First-principles data

r²SCAN+rVV10//rev-vdW-DF2 gives the bond-breaking step that turns adsorbed CH₃CH₂CH₂CH into adsorbed CH₃CH₂CH₂C plus hydrogen adatom on Al/Ni-terminated NiAl(110) (remark: not checked against measurements) a reaction energy for separately adsorbed reactants and products of -0.42 eV. rev-vdW-DF2 gives the band of the Ge-H stretch of GeH bonded to Ge and two Si (one mode per cell) at the reacting site before the step GeH3* → GeH* + H2(g) (at two bonded surface atoms (Ge-GeH3 and Ge-H)) on H/Si(110) (H-capped everywhere but the reacting site) (1.3 nm² per periodic cell) a harm. freq. of 1971 cm⁻¹. PBE0-D3(BJ) gives the gas-phase reaction AsMe2(SiH3) → AsMe2 + SiH3 a length of the As-Si bond to the dissociating ligand before dissociation of 2.357 Å, an overall Wiberg-Mayer bond order between the leaving ligand and the rest of the complex of 0.99, a relaxed force constant (1/compliance constant) of the scissile bond of 165 N/m, a Bader fragment charge of the leaving ligand before dissociation of 0.36 e and an electronic bond dissociation energy without fragment relaxation of 272 kJ/mol. r²SCAN gives the point defect Mo_Ga in gallium(III) nitride (q = +3) a Mo off-centering distance d_off of 0.03 Å. RPBE predicts that the point defect Oᵢ in trimolybdenum silicide (No. 223) (remark: not checked against measurements) has an E_f − E_f,min for O sites, Mo-rich limit bounded by zero native defect formation energy of 0.35 eV, an E_f − E_f,min for O sites, Si-rich limit bounded by zero native defect formation energy of 0.51 eV and a formation energy above that of the most favorable O site, for chemical potentials at the middle of their allowed range of 0.07 eV. HSE06-D3(BJ)//r²SCAN+rVV10 gives the reaction C11H19O2* + H* → Hthd at a full inhibitor layer of 2,2,6,6-tetramethyl-3,5-heptanedione (enol) (bound by Hthd + OH* → C11H19O2* + H2O; 1.4 per nm²) on amorphous SiO2 with 4.1 OH per nm² (1.45 nm² cell) (remark: r2SCAN+rVV10 missed its lab check on layers' densities and losses; one patch of a glass that a learned potential made; the reference surface relaxed to a lower form; the slab has a lower form) an activation energy of 2.56 eV, a reaction energy to the adsorbed products of 2.39 eV, a reaction energy after desorption of the gaseous product of 3.58 eV and an energy required to desorb the gaseous product of 1.19 eV. optB88-vdW//rev-vdW-DF2 gives the elementary step CH₃CH₂CH₃* + * → CH₃CH₂CH₂* + H* on TaSi₂(101̄2) with Si termination (remark: the same calculation in rev-vdW-DF2 missed its lab check) a barrier height from the adsorbed reactant to the transition state of 1.35 eV and a TS energy vs. gas-phase reactant of 0.95 eV. PBE0-D3(BJ) gives the gas-phase reaction SnMe3(OPh) → SnMe3 + OPh (remark: not checked against measurements) a DH_298 (bond dissociation enthalpy) of 276.7 kJ/mol and a reaction entropy at 298 K and 1 bar of 167 J/(mol K). PBEsol ΔSCF on r²SCAN+rVV10 geometries gives a surface Ir atom (bonded to 9 Ir, and to As of the adsorbate; 0.1 Å above the adsorbate-free surface's top heavy atom) beside intact adsorbed AsH3 on uncovered (111) face of iridium (adsorbed at an areal density of 0.98/nm²) (remark: its lab check passed, but had no case like this; at best metastable, as a reacted form is lower) an Ir 4f7/2 core-level binding energy relative to EF (calibrated against one experimental peak) of 60.66 eV and an Ir 4f7/2 CLS relative to the substrate component of -0.15 eV. r²SCAN gives interstitial O in a heterostructure of amorphous HfO₂ between Ti₃AlC(001) electrodes (d = 1.2 Å from the electrode's outermost plane, interface 1, 7.2×10¹³ cm^-2) (remark: one site in one model) a number of electrons donated to the metal gate by the defect, Bader partitioning of -1.08, a nearest-neighbour distance of the O atom (O–Al) of 1.85 Å and a Bader charge of the O atom of -1.50 e. ωB97M-V//ωB97X-D3(BJ) predicts that the gas-phase dissociative ionization e⁻ + SiH3(NCO) → SiH2(NCO) + H⁺ + 2 e⁻ (remark: not checked against measurements) has a 0 K thermochemical limit for the reaction of 17.38 eV. r²SCAN+rVV10//rev-vdW-DF2 predicts that AlH(CH₃)Br_ad → AlH(CH₃)_ad + Br_ad on Al-terminated γ-TiAl (110) (remark: this method puts whole depositions too far uphill; the slab's lower magnetic state isn't used) has a reaction energy for separately adsorbed reactants and products of 0.14 eV. B3LYP-D4/C-PCM predicts that the fourth transition state in the aqueous cleavage of the Ge-O bond of Ge(OH)3-OGe(OH)3 (a cluster model of GeO2) by water (3 further explicit waters, in pure water, associative path; at this point: Ge-O breaks) has a Ge(central)–O(leaving) bond length of 2.386 Å and an imaginary frequency (absolute value) of 78 cm⁻¹. rev-vdW-DF2 predicts that the transition state for diffusion of H into the Si-terminated MnP-type RhSi(011) surface (axes b < a < c, 1.3 H atoms/nm², between its most stable site up to 2.15 Å deep and that 2.15 to 4.3 Å deep) has a H height above the topmost atoms of the clean surface of -3.18 Å, a distance from the hydrogen atom to its nearest rhodium neighbor of 1.67 Å, a distance from the hydrogen atom to its nearest silicon neighbor of 1.73 Å and an AIM atomic charge q_H of -0.30 e. transition-state theory on HSE06-D3(BJ)//r²SCAN+rVV10 predicts that the reaction OH* + pyrrole → NC4H4* + H2O on amorphous Al2O3 with 7.2 OH per nm² (1.11 nm² cell, gas at 10 Pa) (remark: r2SCAN+rVV10 missed its lab check on sticking probabilities; one patch of a glass that a learned potential made; other bonds change too; the slab has a lower form) has a log10(k_rev/s⁻¹) at 250 °C of 12.1 and a log10 of the fraction of impinging molecules that react at 250 °C of -9.5. PW6B95-D3(BJ)//ωB97X-D3(BJ) gives the reactant complex of the gas-phase oxidative addition Ru(tmm)(CO)2 + Si2H6 → Ru(SiH3)2(tmm)(CO)2 (singlet; tmm: trimethylenemethane) (remark: not checked against measurements) an enthalpy relative to the separated reactants at 298 K of -109.7 kJ/mol.